Calculated properties

crystal, symmetry, system, theory, remark, result
orthorhombic hafnium oxide, "Pca21, no. 29", "La–Y defect pair (La_Hf–Y_Hf), in its lowest form at each charge", HSE06 hybrid DFT, not checked against measurements, "relaxation volume ΔV_rel of the 0 charge state 20.3 Å^3; strain derivative of the formation energy in charge state 0 under tensile biaxial strain in the (001) plane -341 meV/%; strain derivative of the defect formation energy under uniaxial tension along [100], charge state 0 -109 meV/%"
the reaction BH2OC(CH3)(CHC(CH3)(O))* → acac* + BH2* on Ru(10-15), -, acac: acetylacetonate, harmonic transition-state theory on optB88-vdW//rev-vdW-DF2, "the same calculation in rev-vdW-DF2 missed its lab check on barriers; a lower, chelated state may have been missed", "200 °C forward rate constant, log10(k/s⁻¹) 6.4; 300 °C forward rate constant, log10(k/s⁻¹) 7.7; 400 °C forward rate constant, log10(k/s⁻¹) 8.6"
shorted metal-ferroelectric-metal structure of Pca2_1 HfO2(001) with Ti-terminated TiN(111) as top and bottom electrodes, -, "8 cation planes thick, rock-salt TiN strained to fit the film, abrupt single-domain model, polarization counted from cubic fluorite, with 1 O removed for each outermost cation at its top interface, polarized away from the top interface, at the interface that the polarization points toward", r2SCAN+rVV10, not checked against measurements, areal density of O(film)–Ti(electrode) contacts 12.7 per nm²; closest O(film)···Ti(electrode) contact 1.97 Å; average O(film)–Ti(electrode) contact distance 2.12 Å; areal density of Hf(film)–Ti(electrode) contacts 28.0 per nm²; closest Hf(film)···Ti(electrode) contact 2.84 Å; average Hf(film)–Ti(electrode) contact distance 3.30 Å
adsorbate-free anatase TiO2(101), -, "ordered monolayer of the carboxylic acid C7HF5O2 (R-COOH → RCOO* + H*, R = pentafluorophenyl, H* on a surface anion)", rev-vdW-DF2, this kind of calculation missed its lab check, "surface density that minimises the energy per adsorbed molecule (2.07, 2.58 and 3.45 compared) 2.58 molecules/nm²"
"decomposition of HCl* to Cl* and H* on the (10-12) surface of NbSi2, Si-terminated and precovered with 9.1 Cl per nm²", -, 1.53 nm² cell, rev-vdW-DF2, this method missed its lab check on clean surfaces' barriers; the layer has a lower arrangement that the search missed; the surface itself rearranges; counts from the reactant's rearranged layer; the search may have missed a lower arrangement of the layer; may include a further rebuilding of the surface, transition-state energy referenced to the vapor-phase reactant 0.70 eV
a perfect crystal of bcc Mo, -, "pulled normal to (110) at 0 K with the lateral lattice held and no shear, in its smallest cell, which allows no slip, tension positive", DFT (PBEsol), -, tensile stress at 0% strain -0.2 GPa; tensile stress at 3% strain 11.8 GPa; tensile stress at 6% strain 21.4 GPa; tensile stress at 9% strain 28.9 GPa; tensile stress at 12% strain 34.8 GPa; tensile stress at 15% strain 39.1 GPa
an In dangling bond (backed by two As and two O) near the interface of Al2O3 on In-terminated InAs(001), -, "1.0 Å into the InAs from interface 1, the upper cation-terminated (001) face of InAs against Al2O3, total charge 0, reaction: In-H → bare In + H in a nearby bond", HSE06 + transition-state theory with a kT/h prefactor, "one path at one site in one model; the bonds that change differ from those named; an end point may not be fully relaxed; more than one step, with one saddle converged; the path dips below its start; HSE06 and r2SCAN have different tops; not checked against measurements", log10 of the ZPE-corrected forward rate constant in s⁻¹ at 125 °C 1.1; log10 of the ZPE-corrected forward rate constant in s⁻¹ at 400 °C 6.2
"TiN/Al0.67Sc0.33N/TiN stack in short circuit ((0001)-oriented wurtzite film, Ti-terminated (111) electrodes)", -, "8 cation planes thick, ordered alloy with zigzag chains of the rarer cation, rock-salt TiN strained to fit the film, abrupt single-domain model, with 1/3 N removed and 1/3 O added for each outermost cation at its top interface, polarized toward the top interface", r2SCAN+rVV10, the same calculation in HSE06 missed its lab check; the electrode is strained by up to 5.6%, EC − EF at the interface that the polarisation points away from 0.64 eV; electron barrier Φe at the interface with positive bound polarization charge 0.79 eV; hole injection barrier at the electrode from which the polarization points away 2.67 eV; hole injection barrier at the electrode to which the polarization points 2.52 eV